Simulation summary

crystal & system & method & remark & ¹⁷O quadrupole coupling C_Q (eQV_zz/h) [MHz] \\
\hline
amorphous InGaZnO4 of low density (5.53 g/cm³) & O atom (bonded to 1 Ga and 2 Zn; 2.76 Å from the defect) at interstitial H (charge +1; as a hydroxyl; nearest metals Ga at 2.3 Å, Ga at 2.3 Å, Zn at 2.5 Å, In at 2.9 Å and In at 3.0 Å) & LAK on r2SCAN geometries & such values missed their lab check; a learned potential made the glass; includes a lasting rearrangement of the glass & 4.52 \\